DFT (r2SCAN) run on CsCu4S3 (P4/mmm) finished: relative surplus of electronic states immediately below the Fermi energy over those immediately above = 30 %, electronic density of states N(E) just above or just below E_F, whichever is smaller = 0.37 per eV per atom
DFT (r2SCAN) run on InNbS2 (P-6m2) finished: relative surplus of electronic states immediately below the Fermi energy over those immediately above = 5.6 %, electronic density of states N(E) just above or just below E_F, whichever is smaller = 0.31 per eV per atom
DFT (r2SCAN) run on body-centered cubic tantalum finished: relative surplus of electronic states immediately below the Fermi energy over those immediately above = 20.7 %, electronic density of states N(E) just above or just below E_F, whichever is smaller = 1.07 per eV per atom
DFT (r2SCAN) run on Y4GeS3 (R-3m) finished: relative surplus of electronic states immediately below the Fermi energy over those immediately above = -22 %, electronic density of states N(E) just above or just below E_F, whichever is smaller = 0.24 per eV per atom
DFT (r2SCAN) run on Ho4AsS3 (Pm-3m) finished: relative surplus of electronic states immediately below the Fermi energy over those immediately above = -9 %, electronic density of states N(E) just above or just below E_F, whichever is smaller = 0.33 per eV per atom